Calculated properties

At the r²SCAN ΔSCF level, an In atom (neighbours O at 2.06, 2.10, 2.18 and 2.29 Å; H at 1.74 Å; nearest metal In at 3.20 Å; 1.74 Å from the defect) at an O vacancy holding one H (charge -1; as H on metal; the missing O was bonded to 4 In; nearest metals In at 1.7 Å, In at 2.3 Å, In at 2.4 Å, In at 2.7 Å and In at 3.2 Å) in In-Ga-O in the amorphous phase (In:Ga at. ratio 3:1) (remark: not checked against measurements; a learned potential made the glass; it may ionize in a larger cell; metals trap two of the electrons, and in HSE06 such forms are almost never as stable as charge +1; without the cell's charged background, about 0.2 eV higher per unit of positive charge) shows a ΔBE(In 3d) relative to the In mean in the defect-free film of -0.51 eV.
According to LAK ΔSCF on r²SCAN geometries, a metal with a share of the trapped electrons at an O vacancy holding one H (charge -1; with two electrons trapped on metals) in a-InGaZnO4 at a low density of 5.24 g/cm³ (remark: not checked against measurements; a learned potential made the glass; without the cell's charged background, about 0.2 eV higher per unit of positive charge; some sites may ionize in a larger cell; some sites include a lasting rearrangement of the glass; most sites are probably less stable than at charge +1) has an In 3d XPS binding-energy shift from the element's average in the defect-free film (mean over 28 In-occupied sites) of -0.44 eV, a min. ΔBE(In 3d) (28 In sites, vs. mean In BE of the defect-free film) of -1.23 eV, an In 3d core-level shift (CLS) from the mean In 3d BE of the defect-free film, maximum across the 28 sites that are In of 0.33 eV and an avg. ΔBE(In 3d) (12 sites bonded to 4 O, vs. mean In BE of the defect-free film) of -0.57 eV.
At the HSE06 ΔSCF on r²SCAN geometries level, an In atom (neighbours O at 2.10, 2.11, 2.16, 2.25 and 2.31 Å; H at 2.02 Å; nearest metal In at 3.23 Å; 2.02 Å from the defect) at an O vacancy holding one H (charge +1; as H on metal; the missing O was bonded to 4 In; nearest metals In at 2.1 Å, In at 2.2 Å, In at 2.2 Å, In at 2.4 Å and In at 3.8 Å) in In-Zn-O in the amorphous phase (In:Zn at. ratio 5:1) (remark: not checked against measurements; a learned potential made the glass; includes a lasting rearrangement of the glass; without the cell's charged background, about 0.2 eV higher per unit of positive charge) shows a ΔBE(In 3d) relative to the In mean in the defect-free film of 0.00 eV.
At the HSE06 ΔSCF on r²SCAN geometries level, an In atom (with a share of the trapped electrons; neighbours O at 2.08, 2.08, 2.19 and 2.25 Å; nearest metal In at 2.88 Å; 1.7 Å from the defect) at an O vacancy (charge 0; the missing O was bonded to 4 In; nearest metals In at 1.7 Å, In at 2.2 Å, In at 2.3 Å, In at 2.6 Å and In at 3.8 Å) in amorphous-phase In2O3 (remark: not checked against measurements; a learned potential made the glass; it may ionize in a larger cell; includes a lasting rearrangement of the glass) shows a ΔBE(In 3d) relative to the In mean in the defect-free film of -0.61 eV.
According to LAK ΔSCF on r²SCAN geometries, the nearest metal to an H on metal at interstitial H (charge -1) in In-Zn-O in the amorphous phase (In:Zn at. ratio 2:1) (remark: not checked against measurements; a learned potential made the glass; without the cell's charged background, about 0.2 eV higher per unit of positive charge; some sites aren't minima in HSE06; some sites include a lasting rearrangement of the glass; most sites probably have a lower form) has an In 3d XPS binding-energy shift from the element's average in the defect-free film (mean over 17 In-occupied sites) of -0.09 eV, a min. ΔBE(In 3d) (17 In sites, vs. mean In BE of the defect-free film) of -0.44 eV, an In 3d core-level shift (CLS) from the mean In 3d BE of the defect-free film, maximum across the 17 sites that are In of 0.21 eV, a mean In 3d binding-energy shift of the 3 sites coordinated by 4 O and 1 H, referenced to the mean for In in the defect-free film of -0.02 eV and a mean In 3d binding-energy shift of the 14 sites coordinated by 5 O and 1 H, referenced to the mean for In in the defect-free film of -0.11 eV.
According to LAK ΔSCF on r²SCAN geometries, an In atom (neighbours O at 2.06, 2.09, 2.12, 2.19 and 2.44 Å; nearest metal Ga at 3.40 Å; 2.34 Å from the defect) at an O vacancy (charge +2; the missing O was bonded to 2 In and 2 Zn; nearest metals In at 2.3 Å, In at 2.6 Å, Zn at 2.7 Å, Zn at 3.0 Å and Zn at 3.1 Å) in amorphous In-Ga-Zn oxide (In:Ga:Zn = 2:1:3) (remark: not checked against measurements; a learned potential made the glass; without the cell's charged background, about 0.2 eV higher per unit of positive charge) has a ΔBE(In 3d) relative to the In mean in the defect-free film of 0.30 eV.
At the r²SCAN ΔSCF level, an In atom (with a share of the trapped electrons; neighbours O at 2.16, 2.23 and 2.29 Å; nearest metal Zn at 2.89 Å; 2.73 Å from the defect) at interstitial H (charge -1; as a hydroxyl; nearest metals Zn at 2.5 Å, Zn at 2.6 Å, Ga at 2.7 Å, In at 2.7 Å and In at 2.8 Å) in In-Ga-Zn oxide (amorphous, 5:1:6 metal atomic ratio) (remark: not checked against measurements; a learned potential made the glass; it may ionize in a larger cell; metals trap two of the electrons, and in HSE06 such forms are almost never as stable as charge +1; includes a lasting rearrangement of the glass; without the cell's charged background, about 0.2 eV higher per unit of positive charge) shows a ΔBE(In 3d) relative to the In mean in the defect-free film of -0.24 eV.
According to LAK ΔSCF on r²SCAN geometries, an In atom (neighbours O at 2.05, 2.15, 2.33, 2.40 and 2.52 Å; H at 1.77 Å; nearest metal Zn at 3.18 Å; 1.77 Å from the defect) at an O vacancy holding one H (charge -1; as H on metal; the missing O was bonded to 2 In, 1 Ga and 1 Zn; nearest metals Zn at 2.0 Å, In at 2.2 Å, In at 2.3 Å, Ga at 2.5 Å and Ga at 3.3 Å) in In-Ga-Zn oxide (amorphous, 4:1:1 metal atomic ratio) (remark: not checked against measurements; a learned potential made the glass; it may ionize in a larger cell; metals trap two of the electrons, and in HSE06 such forms are almost never as stable as charge +1; without the cell's charged background, about 0.2 eV higher per unit of positive charge) has a ΔBE(In 3d) relative to the In mean in the defect-free film of -0.28 eV.